DFT results

formula	system	method	remark	binding energy (positive if they attract) (Fermi level at the conduction band's bottom) [eV]
monoclinic hafnium oxide	Hf monovacancy next to a substitutional W impurity at the Hf site	HSE06 hybrid DFT	W_Hf–v_Hf(-4) may not be converged; W_Hf–v_Hf can rearrange into a lower defect; some electrons of W_Hf(-3) may be the host's own; v_Hf(-4) may not be converged	-0.89